With BEEF-vdW, we obtain for the (110) surface of Ti2TaRh3 (space group P4/mmm) (8.2 Å film) a work function φ of 4.3 eV.